Calculated properties

crystal  symmetry  functional  bulk modulus [GPa]
Sc₄FeAl₃  #123  r2SCAN  81
Ce2Ni5C3  P4/mbm  r2SCAN  151
Y8NiAl3  P63mc  r2SCAN  55
MgTiPdIn  #99  r2SCAN  86
CuMnCr₄S₈  #216  r2SCAN  93
CuPdS₂  #53  r2SCAN  96
LaMg₂Sn₂  #139  r2SCAN  54
Ca₃Rh₂Bi₄  #12  r2SCAN+rVV10  53
Zr3TaMn8  Cm  r2SCAN  82
Pt₂ZrSi  #63  r2SCAN  216
LaZrPd₆  #123  r2SCAN  145
Ag3MgF6  P21/c  r2SCAN  73
Co₂PdSe₄  #227  r2SCAN  107
Ca₂MgRh₄As₃  #115  r2SCAN  122
C₁₀H₁₄O₃  #4  r2SCAN+rVV10  12
Cs2SiH5F  I4mm  r2SCAN  18